When an isolated neutral Ga–Lu atom pair (most stable electronic state found) is calculated with scalar-relativistic r²SCAN, the highest occupied orbital energy (1.4 Å apart) is -3.49 eV, the highest occupied orbital energy (1.5 Å apart) is -4.08 eV, the highest occupied orbital energy (1.6 Å apart) is -4.03 eV, the highest occupied orbital energy (1.8 Å apart) is -3.67 eV, the highest occupied orbital energy (2 Å apart) is -4.20 eV and the highest occupied orbital energy (2.2 Å apart) is -4.33 eV.

When an isolated pair of neutral Ne and I atoms (lowest electronic state found) is calculated with scalar-relativistic r²SCAN, the highest occupied orbital energy (0.5 Å apart) is -2.36 eV, the highest occupied orbital energy (0.6 Å apart) is -3.17 eV, the highest occupied orbital energy (0.7 Å apart) is -3.87 eV, the highest occupied orbital energy (0.8 Å apart) is -4.04 eV, the highest occupied orbital energy (0.9 Å apart) is -3.93 eV and the highest occupied orbital energy (1 Å apart) is -3.89 eV.

We ran scalar-relativistic r²SCAN on an isolated neutral H–Ca atom pair (most stable electronic state found) and found that its highest occupied orbital energy (0.05 Å apart) is -3.81 eV, its highest occupied orbital energy (0.07 Å apart) is -3.83 eV, its highest occupied orbital energy (0.1 Å apart) is -3.77 eV, its highest occupied orbital energy (0.125 Å apart) is -2.22 eV, its highest occupied orbital energy (0.15 Å apart) is -3.85 eV and its highest occupied orbital energy (0.2 Å apart) is -3.58 eV.

We ran scalar-relativistic r²SCAN on an isolated pair of neutral Na and Ta atoms (lowest electronic state found) and found that its highest occupied orbital energy (0.6 Å apart) is -3.58 eV, its highest occupied orbital energy (0.7 Å apart) is -4.37 eV, its highest occupied orbital energy (0.8 Å apart) is -4.82 eV, its highest occupied orbital energy (0.9 Å apart) is -3.86 eV, its highest occupied orbital energy (1 Å apart) is -3.18 eV and its highest occupied orbital energy (1.1 Å apart) is -2.77 eV.

We ran scalar-relativistic r²SCAN on an isolated neutral Y–Pd atom pair (most stable electronic state found) and found that its highest occupied orbital energy (0.3 Å apart) is -4.18 eV, its highest occupied orbital energy (0.35 Å apart) is -3.20 eV, its highest occupied orbital energy (0.4 Å apart) is -2.95 eV, its highest occupied orbital energy (0.45 Å apart) is -3.11 eV, its highest occupied orbital energy (0.5 Å apart) is -3.67 eV and its highest occupied orbital energy (0.6 Å apart) is -3.36 eV.

We ran scalar-relativistic r²SCAN on an isolated neutral In–Sb atom pair (most stable electronic state found) and found that its highest occupied orbital energy (0.8 Å apart) is -2.16 eV, its highest occupied orbital energy (0.9 Å apart) is -2.13 eV, its highest occupied orbital energy (1 Å apart) is -5.04 eV, its highest occupied orbital energy (1.1 Å apart) is -6.66 eV, its highest occupied orbital energy (1.2 Å apart) is -7.03 eV and its highest occupied orbital energy (1.3 Å apart) is -6.67 eV.

When an isolated pair of neutral Mg and Sb atoms (lowest electronic state found) is calculated with scalar-relativistic r²SCAN (remark: the basis may hold a barely bound electron too tightly), the highest occupied orbital energy (0.4 Å apart) is 0.12 eV.

When an isolated neutral Si–Cl atom pair (most stable electronic state found) is calculated with scalar-relativistic r²SCAN, the highest occupied orbital energy (0.9 Å apart) is -2.43 eV, the highest occupied orbital energy (1 Å apart) is -2.41 eV, the highest occupied orbital energy (1.1 Å apart) is -2.44 eV, the highest occupied orbital energy (1.2 Å apart) is -2.54 eV, the highest occupied orbital energy (1.3 Å apart) is -2.71 eV and the highest occupied orbital energy (1.4 Å apart) is -2.92 eV.